First-principles data

[DFT-PBE] La3RuC4 in Immm: net magnetic moment = 0.00 μB/atom
[DFT-r2SCAN] EuIr3P in P4/nmm, tetragonal: net magnetic moment = 1.23 μB/atom